Simulation summary

DFT-r2SCAN predicts that interstitial O near the interface of amorphous Al2O3 on amorphous SiO2 (5.5 Å into the amorphous SiO2 from interface 1, bonded to 2 Si at charge +1, bonded to 2 Si at charge -2) (remark: one site in one model; one charge is only metastable; the defect moves or rebonds away from this site; not converged with the cell's size; the same calculation in HSE06 missed its lab check) has a (+1/0) charge transition level above the a-Al$_2$O$_3$ VBM of -0.43 eV.